Calculated properties

*IrF6 + *B → *IrF5 + *BF on Ir(100); harmonic transition-state theory on RPBE//rev-vdW-DF2; log₁₀(k1/s⁻¹), forward step, per site with θ = 1 for each adsorbed reactant, T = 200 °C: 4.8; log₁₀(k1/s⁻¹), forward step, per site with θ = 1 for each adsorbed reactant, T = 300 °C: 6.1; log₁₀(k1/s⁻¹), forward step, per site with θ = 1 for each adsorbed reactant, T = 400 °C: 7.0; log10(k_rev/s⁻¹) at 300 °C, per site at unit coverages: -16.7